r²SCAN run on La3ThPO5 in P3m1 finished: ρ = 6.99 g/cc, cohesive energy per atom = 6.93 eV/atom
r²SCAN run on 3R-CuAlO2 finished: ρ = 5.14 g/cc, E_compound − E_competing phases = -27 meV/atom, cohesive energy per atom = 5.58 eV/atom [experimental value: density 5.104 g/cm³ (rhombohedral, X-ray)]
r²SCAN run on GdPdSb in P63mc finished: ρ = 9.32 g/cc, E_compound − E_competing phases = 43 meV/atom, cohesive energy per atom = 4.71 eV/atom, D(EF) = 0.10 per eV per atom
r²SCAN run on HoCu4Cd in F-43m finished: ρ = 9.77 g/cc, E_compound − E_competing phases = -62 meV/atom, D(EF) = 0.42 per eV per atom
r²SCAN run on cubic double perovskite Ba2ZnWO6 finished: ρ = 7.67 g/cc, E_compound − E_competing phases = -17 meV/atom, cohesive energy per atom = 5.76 eV/atom
r²SCAN run on Ca3Y2O6 in C2/m finished: ρ = 3.96 g/cc, cohesive energy per atom = 6.29 eV/atom
r²SCAN run on Ca6SnSbO2 in Fm-3m finished: ρ = 3.85 g/cc, cohesive energy per atom = 4.22 eV/atom, D(EF) = 0.303 per eV per atom
r²SCAN+rVV10 run on cubic ZnO2 finished: ρ = 5.65 g/cc, E_compound − E_competing phases = 185 meV/atom, cohesive energy per atom = 3.41 eV/atom [experimental value: density 5.5 g/cm³]
r²SCAN run on Cr2RuC2 in Cmcm finished: ρ = 7.72 g/cc, E_compound − E_competing phases = 170 meV/atom, cohesive energy per atom = 5.53 eV/atom, D(EF) = 0.38 per eV per atom
r²SCAN+rVV10 run on KMgH2F in P4/mmm finished: ρ = 2.24 g/cc, E_compound − E_competing phases = 20 meV/atom, cohesive energy per atom = 3.10 eV/atom
r²SCAN+rVV10 run on AcIr in Cmcm, non-spin-polarized finished: ρ = 13.45 g/cc, cohesive energy per atom = 6.33 eV/atom, D(EF) = 0.307 per eV per atom
r²SCAN+rVV10 run on NaGaI2 in Cmcm finished: ρ = 4.43 g/cc, E_compound − E_competing phases = 76 meV/atom, cohesive energy per atom = 2.63 eV/atom
r²SCAN+rVV10 run on LiCrS2 in P-3m1 finished: ρ = 3.30 g/cc, E_compound − E_competing phases = -81 meV/atom, cohesive energy per atom = 4.19 eV/atom [experimental value: density 3.26 g/cm³ (ordered NiAs type, X-ray density, X-ray diffraction)]
r²SCAN run on Ru3OsSi2 in P4/mmm finished: ρ = 11.87 g/cc, cohesive energy per atom = 6.43 eV/atom, D(EF) = 0.254 per eV per atom
GGA-PBE run on NaCl-type LaSe finished: ρ = 6.36 g/cc, E_compound − E_competing phases = -230 meV/atom, cohesive energy per atom = 5.42 eV/atom, D(EF) = 0.68 per eV per atom [experimental value: cohesive energy 1062 kJ/mol (extrapolated to 0 K from high temperature, Knudsen effusion mass spectrometry)]
r²SCAN run on ZnSc2S4 in Fd-3m finished: ρ = 3.26 g/cc, E_compound − E_competing phases = 3 meV/atom, cohesive energy per atom = 4.90 eV/atom
r²SCAN run on YNiIn in P-62m finished: ρ = 7.26 g/cc, E_compound − E_competing phases = 3 meV/atom, cohesive energy per atom = 4.27 eV/atom, D(EF) = 0.88 per eV per atom
r²SCAN run on D023-ZrGa3 in I4/mmm finished: ρ = 7.32 g/cc, E_compound − E_competing phases = -60 meV/atom, cohesive energy per atom = 4.07 eV/atom, D(EF) = 0.21 per eV per atom
r²SCAN run on P-phase NaNbO3 in Pbcm finished: ρ = 4.59 g/cc, E_compound − E_competing phases = -50 meV/atom, cohesive energy per atom = 5.95 eV/atom [experimental value: density 4.55 g/cm³ (orthorhombic)]
r²SCAN run on LuCu2InO4 in R-3m finished: ρ = 7.09 g/cc, E_compound − E_competing phases = 31 meV/atom, cohesive energy per atom = 5.18 eV/atom
r²SCAN run on NpO3 in C2/c finished: ρ = 6.71 g/cc, cohesive energy per atom = 6.19 eV/atom
r²SCAN run on HfCoSn in P-62m finished: ρ = 11.44 g/cc, E_compound − E_competing phases = 13 meV/atom, cohesive energy per atom = 5.16 eV/atom, D(EF) = 0.21 per eV per atom
r²SCAN+rVV10 run on CaRu2Si2 in I4/mmm finished: ρ = 5.93 g/cc, cohesive energy per atom = 5.82 eV/atom, D(EF) = 0.284 per eV per atom
r²SCAN+rVV10 run on LiTiPtAl in F-43m finished: ρ = 8.12 g/cc, E_compound − E_competing phases = -142 meV/atom, cohesive energy per atom = 5.01 eV/atom
r²SCAN run on Nb3Sb4Te3 in Im-3m finished: ρ = 7.87 g/cc, E_compound − E_competing phases = 73 meV/atom, cohesive energy per atom = 3.95 eV/atom, D(EF) = 0.67 per eV per atom
r²SCAN+rVV10 run on Ag2TaSbO6 in R-3 finished: ρ = 8.62 g/cc, cohesive energy per atom = 5.17 eV/atom
r²SCAN run on ThIr2Si2 in I4/mmm finished: ρ = 13.03 g/cc, E_compound − E_competing phases = 37 meV/atom, cohesive energy per atom = 7.03 eV/atom, D(EF) = 0.35 per eV per atom
r²SCAN run on Be4P6N12S in I-43m finished: ρ = 2.95 g/cc, E_compound − E_competing phases = -1 meV/atom, cohesive energy per atom = 5.06 eV/atom
r²SCAN run on Chevrel-phase LaMo6Se8 finished: ρ = 7.00 g/cc, E_compound − E_competing phases = -16 meV/atom, cohesive energy per atom = 4.76 eV/atom, D(EF) = 0.51 per eV per atom
r²SCAN run on TiNb7B8S8 in P3m1 finished: ρ = 4.96 g/cc, cohesive energy per atom = 6.18 eV/atom, D(EF) = 0.19 per eV per atom
DFT-LDA run on MgPd2Ga2Sn in R3m finished: ρ = 7.48 g/cc, D(EF) = 0.38 per eV per atom
r²SCAN run on Cu2ZrGeS4 in Cm finished: ρ = 4.69 g/cc